First-principles data

When the recoil ejection of O from the surface of O/Al(110) at a coverage of 13.3 atoms/nm² (PKA: outermost O with 2 O–Al bonds to the surface, direction: outward normal, cell: 0.90 nm², temperature: 0 K) is calculated with r2SCAN meta-GGA (remark: this method missed its lab check on differences between elements' cohesive energies), the frozen-atom removal energy (to take neutral O far away with every atom frozen) is 9.00 eV.

We ran HSE06 ΔSCF on r2SCAN geometries on an O atom (neighbours Ga at 1.81 Å (which has 4 O), Ga at 1.99 Å (4 O), In at 2.13 Å (4 O); 2.36 Å from the defect) at an O vacancy with one H 2.2 Å away (charge -1; as H on metal; the missing O was bonded to 2 Ga and 1 Zn; the metals nearest to the vacant site are Ga at 1.6 Å, Zn at 1.7 Å, Ga at 2.7 Å, Zn at 3.1 Å and Zn at 3.2 Å) in amorphous indium gallium zinc oxide with an atomic ratio of In:Ga:Zn = 1:1:2 (remark: not checked against measurements; a learned potential made the glass; metals trap two of the electrons, and in HSE06 such forms are almost never as stable as charge +1; includes a lasting rearrangement of the glass; without the cell's charged background, about 0.2 eV higher per unit of positive charge) and found that its core-level O 1s binding-energy shift (relative to its element's mean in the defect-free film) is -0.03 eV.